Task: estimate the HSE06 result for O3 Sb1 Sc1 (C2/c).
Answer: calculated smallest valence-to-conduction band separation at the same k-point 4.19 eV, calculated SOC-corrected band gap 4.10 eV and calculated direct gap Eg,dir with spin-orbit coupling included 4.17 eV

Task: estimate the r²SCAN result for HoPdTl (P-62m).
Answer: density of states at the Fermi energy including spin-orbit interaction 0.71 per eV per atom

Q: What does r²SCAN give for BaCuCmS3 (Cmcm)?
A: The size of the spin moment μS per curium atom with spin-orbit interaction included is 6.47 μB.

Q: What does r²SCAN give for orthorhombic cadmium metastannate?
A: The cell volume per atom is 12.1 Å^3/atom.

Task: estimate the r2SCAN shifted to the HSE06 gap result for Np1 O12 Rb2 W3 (R-3m).
Answer: calculated excess of the optical onset over the energy gap 0.21 eV, direct optical absorption onset E_onset at 10 μm⁻¹ 2.78 eV, optical absorption coefficient for vertical transitions at a wavelength of 589 nm 0.00 per μm and ideal solar conversion efficiency of a 0.5 micron thick PV cell without phonon-assisted absorption 11.9 %

Q: What does r2SCAN+rVV10 give for La2BiAs3 (Imm2)?
A: The hole effective mass along the a axis is 0.24 m_0, the hole eff. mass (c direction) is 0.32 m_0 and the hole mass along the b-axis is 2.3 m_0.

Task: estimate the r²SCAN result for Ga2 Sn4 Sr3 (C2/m).
Answer: electric field gradient (EFG) Vzz at gallium nuclei 4.52 ×10²¹ V/m², EFG asymmetry (Ga) 0.82, magnitude of e²qQ/h at the Ga site 18.7 MHz and highest ν_NQR(Ga) 10.3 MHz

Q: What does r2SCAN+rVV10 give for Na1 Sb2 Sn2 (R-3m)?
A: The unscreened Drude plasma energy is 2.99 eV, the smallest principal value of unscreened ħω_p is 2.45 eV, the energy of the lowest plasmon mode is 13.66 eV, the solar-weighted absorptance of an optically thick sample is 54 %, the T_vis of a 10 nm film is 23 % and the width of the hyperbolic frequency range is 0.00 eV.